Computed values

amorphous SiO2 with 4.1 OH per nm², reaction O-H* + Ge2H6 → O-GeH3* + GeH4, 1.45 nm² cell, gas at 10 Pa | transition-state theory on ωB97M-V//r²SCAN+rVV10 (remark: r2SCAN+rVV10 missed its lab check on sticking probabilities; one patch of a glass that a learned potential made; the slab has a lower form; with estimated vibrations) | log₁₀ of the net reaction rate per surface site (s⁻¹) at 150 °C, side reactions ignored: -20.3 | log₁₀ of the net reaction rate per surface site (s⁻¹) at 250 °C, side reactions ignored: -16.4 | log₁₀ of the net reaction rate per surface site (s⁻¹) at 350 °C, side reactions ignored: -13.8 | log₁₀ of the net reaction rate per surface site (s⁻¹) at 450 °C, side reactions ignored: -11.8